When CdLiFrTeSe (C2221, No. 20) is calculated with PET-MAD-S 1.6+D3(BJ) (machine-learned potential), the E_f is -1.13 eV atom⁻¹.
We ran BEEF-vdW on Cu3Sc (Fm-3m, No. 225) and found that its atomic volume is 14.7 Å^3/atom.
We ran evGW0@r2SCAN on Al2Ga5SbAs6 (R3m, No. 160) and found that its calculated band gap E_g is 0.94 eV.
We ran DFT (PBEsol) on ZnPtZr6 (Pm-3, No. 200) and found that its E_f is -0.36 eV atom⁻¹.